At the HSE06 on r2SCAN+rVV10 geometries level, a slab model of the tetragonal HfO₂ (100) surface (P42/nmc, free-standing, 6 cation layers) (hkl relative to a 3.6 Å × 3.6 Å × 5.2 Å cell, unpassivated) (remark: not checked against measurements) shows an energy of the parent bulk crystal relative to the bulk monoclinic (P21/c) phase of 154.7 meV per cation.
According to HSE06 on r2SCAN+rVV10 geometries, a substrate-free Hf₀.₅Zr₀.₅O₂ film with a thickness of 4 cation layers, cut parallel to the (001) plane of the polar Pca21 crystal (c as the polar axis, Hf and Zr alternating plane by plane, 1 by 2 supercell of area 53 Å² with 1 O²⁻ shifted to its positive face from its negative face) (remark: not checked against measurements) has an energy of the parent bulk crystal relative to the bulk monoclinic (P21/c) phase of 67.1 meV per cation.